First-principles data

Calculations on TiWInC [P63mc] with PET-OMat-S (machine-learned potential) yield a Voigt–Reuss–Hill shear modulus of 92.93 GPa, a Hill-averaged Young's modulus of 232.0 GPa, a stiffness matrix element C11 of 262.0 GPa, a stiffness matrix element C12 of 78.05 GPa, a stiffness matrix element C13 of 108.5 GPa and a stiffness matrix element C33 of 271.4 GPa.
With PBE0, we obtain for Ba2CN2BrI [Cm] (at 6 GPa) a calculated minimum direct band gap of 5.742 eV.
With DFT (LDA), we obtain for ordered SiS0.5TeSe0.5 [Cm] a volume of 29 Å^3/atom.
Calculations on Cl6 Cs1 Mg1 Sb1 [P312] with DFT-PBEsol yield a Voigt–Reuss–Hill shear modulus of 5.33 GPa, a Hill-averaged Young's modulus of 14.35 GPa, a stiffness matrix element C11 of 27.72 GPa, a stiffness matrix element C12 of 16.71 GPa and a stiffness matrix element C13 of 10.79 GPa.